regular near-interface Ge-Ge bond in a nitrided-GeO2/Ge(001) stack, 0.1 Å into the amorphous GeO2 from interface 2, at a site bonded to 3 Ge + 1 O | r2SCAN (remark: one site in one model; shallow levels aren't counted) | equilibrium charge state for any Fermi level position in the Ge gap: 0.00 e
Ge_3≡Ge• with added NH2 near the interface of Al2O3 on Ge(001), 0.5 Å into the Ge from interface 2, the lower (001) face of Ge against Al2O3 | HSE06 (remark: one site in one model; shallow levels aren't counted; a lower structure may be missing; its depth differs with its charge) | equilibrium charge state for any Fermi level position in the Ge gap: 0.00 e